At the r2SCAN level, H at the asymmetric 52.2° grain boundary (3 -4 0)/(2 -11 10) (Σ75) in fcc Ir (lowest arrangement found, 3.61 solute atoms per nm²) (remark: not checked against measurements) shows a segregation energy per solute, mean, from its most favourable site in bulk Ir (negative if bound) of -0.93 eV.